Calculated properties

Hf(HN(CH3)2)(N(CH3)2)3(NH2) adsorbed on Hf/N-terminated HfN(100) by rev-vdW-DF2 (remark: the program warned about an electronic state) => nearest surface N distance from adsorbate Hf 2.15 Å, nearest-neighbor distance from adsorbate Hf to surface Hf 3.11 Å, nearest surface Hf distance from adsorbate N 2.28 Å, r_max(Hf–N), adsorbate-internal bonds 2.48 Å, r_max(C–N), adsorbate-internal bonds 1.48 Å